First-principles data

Task: estimate the HSE06 hybrid DFT result for Se$_{Si}$ in diamond cubic Si (charge +1, spin 1/2, about Td symmetry, nucleus: Si with 4 Si at 2.35 to 2.36 Å, 3.71 Å from the atom with the most spin, mean of 12 alike).
Answer: Voronoi spin population of the atom 0.009 electrons, PAW-sphere s spin population of the atom 0.001 electrons, p-projected spin magnetization within the atom's PAW sphere 0.001 electrons and atomic d spin population ρ$_d$ (PAW sphere) 0.001 electrons